[DFT (PBEsol)] Co₂Ir (space group P6̄m2, No. 187), on the lattice of Ru2Ir: mean distance to the nearest neighbour = 2.632 Å, mean distance from the Co site to its 12 nearest neighbours = 2.668 Å
[r2SCAN meta-GGA] Cu₂AsTe (space group P6̄m2, No. 187), on the lattice of Pd2AsTe: mean distance to the nearest neighbour = 2.615 Å, mean distance from the Cu site to its 8 nearest neighbours = 2.750 Å
[r2SCAN meta-GGA] Hf₂CSn MAX phase, +6.75% shear strain between [1-100] and [0001]: mean distance to the nearest neighbour = 2.433 Å, shortest distance from Hf to its first shell of neighbours = 2.253 Å, longest distance from Hf to its first shell of neighbours = 2.302 Å
[HSE06+D3] H₆O₂ICl (space group R3m, No. 160), -3% biaxial strain in the (0001) plane, other dimensions held: mean distance to the nearest neighbour = 1.227 Å, shortest distance from I to its first shell of neighbours = 2.252 Å, longest distance from I to its first shell of neighbours = 2.252 Å
[r2SCAN meta-GGA] Sr₄ZrPb₃O₁₂ (space group P1̄, No. 2), +1.6% biaxial strain in the (010) plane, other dimensions held: mean distance to the nearest neighbour = 2.228 Å, shortest distance from Sr to its first shell of neighbours = 2.528 Å, longest distance from Sr to its first shell of neighbours = 3.025 Å
[r2SCAN meta-GGA] CaRhSi3 (space group I4mm), on the lattice of CaRhGe3: mean distance to the nearest neighbour = 2.590 Å, mean distance from the Si site to its first shell of neighbours = 2.541 Å
[r2SCAN meta-GGA] SrV₂O₆ (space group C2/m, No. 12), +2.4% biaxial strain in the (010) plane, other dimensions held: mean distance to the nearest neighbour = 1.798 Å, longest distance from Sr to its first shell of neighbours = 2.523 Å
[r2SCAN meta-GGA] Be2Al2Si2P5N (space group P1), -3.6% uniaxial strain along [100], other dimensions held: mean distance to the nearest neighbour = 2.016 Å, shortest distance from N to its first shell of neighbours = 1.825 Å, longest distance from N to its first shell of neighbours = 1.992 Å